DFT results

DFT (r2SCAN) predicts that triclinic Ir$_2$Cu$_2$Zn$_5$ (P$\bar{1}$) has a permittivity at 633 nm (ε1) of -0.70 and a permittivity at 633 nm (ε2) of 23.
DFT (r2SCAN) gives tetragonal LaMg$_6$Cu$_2$ (P4/mmm) a permittivity at 633 nm (ε1) of -20 and a permittivity at 633 nm (ε2) of 19.
DFT (r2SCAN) gives LaPd3Al2 (P6/mmm) a permittivity at 633 nm (ε1) of -5.1 and a permittivity at 633 nm (ε2) of 12.
DFT (r2SCAN) gives tetragonal Pd$_5$GaP (P4/mmm) a permittivity at 633 nm (ε1) of -3.7 and a permittivity at 633 nm (ε2) of 32.
r²SCAN+rVV10 predicts that monoclinic Ta$_2$PdSe$_4$S$_2$ (C2/m) has a permittivity at 633 nm (ε1) of 11 and a permittivity at 633 nm (ε2) of 8.0.
DFT (r2SCAN) gives orthorhombic La$_3$Ni$_2$Si$_7$ (Cmmm) a permittivity at 633 nm (ε1) of -2.4 and a permittivity at 633 nm (ε2) of 24.
DFT (r2SCAN) predicts that ScMgTl2 (P4/mmm) has a permittivity at 633 nm (ε1) of -14 and a permittivity at 633 nm (ε2) of 23.
DFT (r2SCAN) gives trigonal LaYZn2Ga2 intermetallic (P-3m1, trigonal) a permittivity at 633 nm (ε1) of -0.69 and a permittivity at 633 nm (ε2) of 15.